Calculated properties

| crystal | symmetry | case | theory | predicted lowest 4f → 5d excitation energy of Eu²⁺ [eV] |
|---|---|---|---|---|
| PbCl2-type barium bromide chloride | - | - | r²SCAN+U ΔSCF, scaled to measurement | 3.49 |
| tetragonal CaGeN2 | I-42d | - | r²SCAN+U ΔSCF, scaled to measurement | 2.38 |
| rhombohedral B3Ba4KN6 | R-3m | - | r²SCAN+U ΔSCF, scaled to measurement | 2.17 |
| rhombohedral BrH3K2Si | R3m | site: K2 | r²SCAN+U ΔSCF estimate, scaled to measurement | 2.87 |